Simulation summary

## ZnO(101̄0) (wurtzite), fluorinated, 11.9 F per square nanometre, surface Zn atom (bonded to 3 F and O, and to Cl of the adsorbate; 1.4 Å below the adsorbate-free surface's top heavy atom) beside intact adsorbed HfCl4, adsorbed at a surface density of 0.75 × 10¹⁴ per cm²
r²SCAN ΔSCF on r²SCAN+rVV10 geometries results
remark: its lab check passed, but had no case like this; the surface is metastable, as it has a lower form; its calibration, in a metal, may not carry over; at best metastable, as a reacted form is lower; a bond of the surface opens
Zn 2p3/2 binding energy (referenced to the vacuum level of the adsorbate-free surface, calibrated to one measured line): 1028.38 eV

## hydroxylated monoclinic HfO2(-111), with 2.3 terminal OH, 2.3 bridging OH and 2.3 H2O per nm², Zn atom (in C2H5Zn; bonded to C, and to 3 O of the surface) of the adsorbed product of the step O-H* + ZnEt2 → O-ZnEt* + C2H6, coverage 0.76 per nm²
PBEsol ΔSCF on r²SCAN+rVV10 geometries results
remark: its lab check passed, but had no case like this; its calibration, in a metal, may not carry over; the product may have lower forms
Zn 2p3/2 binding energy (referenced to the vacuum level of the adsorbate-free surface, calibrated to one measured line): 1026.13 eV

## non-crystalline InGaZnO₄ carrying 6.9 OH per nm² of surface, surface Zn atom (bonded to 4 O; 2.6 Å below the adsorbate-free surface's top heavy atom) beside intact adsorbed HF, adsorbed at a surface density of 0.86 × 10¹⁴ per cm²
HSE06 ΔSCF on r²SCAN+rVV10 geometries results
remark: its lab check passed, but had no case like this; one small patch, and a learned potential made the glass; the surface is metastable, as it has a lower form; its calibration, in a metal, may not carry over; at best metastable, as a reacted form is lower; a bond of the surface opens
Zn 2p3/2 binding energy (referenced to the vacuum level of the adsorbate-free surface, calibrated to one measured line): 1026.16 eV

## clean Co(0001), Zn atom (in CH3Zn; bonded to C, and to 3 Co of the surface) of reacted ZnMe2 (split into CH3Zn (on Co) and CH3 (on Co)), adsorbed at a surface density of 1.19 × 10¹⁴ per cm²
PBEsol ΔSCF on r²SCAN+rVV10 geometries results
remark: its lab check passed, but had no case like this; its calibration, in a metal, may not carry over; other products may be lower
Zn 2p3/2 core-level binding energy relative to E_F (calibrated against one experimental peak): 1021.09 eV

## hydroxylated rutile SnO₂(110), 4.7 OH_t and 4.7 OH_b per nm², Zn atom (in C2H5Zn; bonded to C, and to 2 O of the surface) of the adsorbed product of the step O-H* + ZnEt2 → O-ZnEt* + C2H6, adsorbed at a surface density of 0.78 × 10¹⁴ per cm²
r²SCAN ΔSCF on r²SCAN+rVV10 geometries results
remark: its lab check passed, but had no case like this; its calibration, in a metal, may not carry over; the product may have lower forms
Zn 2p3/2 binding energy (referenced to the vacuum level of the adsorbate-free surface, calibrated to one measured line): 1027.23 eV